Ti (space group P6/mmm), at 8 GPa / DFT-PBEsol / ⟨v_F⟩: 2.524 10⁵ m/s
epsilon-titanium hydride (space group I4/mmm) / RPBE (remark: doubtful) / ⟨v_F⟩: 2.433 10⁵ m/s